Q: What does HSE06@PBE give for In4Se3S in P3m1 (+0.5% uniaxial strain along [1-100])?
A: The calculated E_g^dir is 0.988 eV.

Task: estimate the r²SCAN result for cubic perovskite KSnI3 in Pm-3m.
Answer: calculated E_g^dir 0.373 eV